Crystal	Space group	System	Theory	Remark	Result
trigonal cobalt(III) chloride (CoCl₃)	P-31m	2D sheet, 4-layer-thick film	HSE06	-	calculated direct gap E_g,dir 3.381 eV
rhombohedral WMoBa₃O₉	R3c	-	PET-OMAD-S (machine-learned potential)	-	G_H 27.71 GPa; aggregate Young's modulus Y (VRH) 74.01 GPa; highest Γ-point phonon frequency of the simulation cell 834.4 cm-1; mixing enthalpy with respect to R-3c Ba₃W₂O₉ and R-3c Ba₃Mo₂O₉ -1.033 meV/atom; ν_VRH 0.335; aggregate compressional wave velocity V_P 4.045 km s⁻¹
tetragonal AgAu₅Sb	P4/mmm	-	TM	-	near-Fermi-level density of states (DOS, window half-width ≈ 0.4 eV) 0.366 states/eV per atom
monoclinic Ge₃As₂P	C2/m	-	rVV10	-	lowest Γ-point phonon frequency excluding acoustic modes (imaginary reported as negative) 58.26 cm-1
PtNi2	-	(001) film, about 11 Å thick, with Cu for the outermost Ni	GGA-PBEsol	-	mean nearest-neighbour distance 2.536 Å; vertical distance between the top and bottom atoms 9.034 Å; separation between a replacement atom and the closest atom in the rest of the thin film 2.535 Å
monoclinic Sn₅MnV₂Si	C2	-	PET-OMat-S (machine-learned potential)	doubtful: it relaxed to a cell whose proportions differ from the given one's by over 8%	volume per atom 19.7 A^3/atom
trigonal SnHf₄S₃Se₇	P3m1	-	r²SCAN+D3(BJ)	-	cell length a 3.726 Å; lattice constant c 30.60 Å
TaSn3S2Se6	P2/m	-	HSE06+D3(BJ)	doubtful: it includes the strain energy of another functional's geometry	ΔE_f -0.55 eV per atom
tetragonal CoCeSb₂	P4/nmm	-	GGA-PBEsol	-	volume per atom 21.8 A^3/atom
tetragonal GaCd₂CuTe₄	I-42m	neutral Ga_{Cu} center, 32-atom simulation cell, with respect to the elemental phases	HSE06	doubtful: it includes the strain energy of another functional's geometry	energy of formation 1.83 eV
Rh	Fm-3m	(001) surface, 5.7 Å film	optB88-vdW	doubtful: it includes the strain energy of another functional's geometry	surface formation energy 2.58 J m-2
orthorhombic Al₂Ga₃P₄Sb(010) slab	Imm2	slab thickness = 5.9 Å	r²SCAN	-	mean nearest-neighbour distance 2.379 Å; slab thickness between the outermost nuclei 4.897 Å; smallest interatomic separation 2.333 Å
tetragonal zinc diarsenide (ZnAs₂)	I4₁22	neutral Asᵢ center, supercell size: 24 atoms, chemical potential limit: As-rich	PBEsol+D3(BJ)	doubtful: it includes the strain energy of another functional's geometry	energy of formation 1.27 eV
Y6PdIn2	P-62m	neutral B interstitial, 27-atom cell, from the pure elements	r²SCAN	-	energy of formation -0.10 eV
D019 InNi₃	-	Ag_{In} center, sublattice concentration 1/6	OFR2	doubtful	total spin magnetic moment of the cell 5.14 μB
trigonal Rh₉TaPu₂	P-3m1	-	r²SCAN	-	G_H 98.88 GPa; aggregate Young's modulus Y (VRH) 260.5 GPa; highest Γ-point phonon frequency of the simulation cell 219.4 cm-1; ν_VRH 0.317; aggregate compressional wave velocity V_P 5.048 km s⁻¹; polycrystalline transverse sound velocity 2.611 km s⁻¹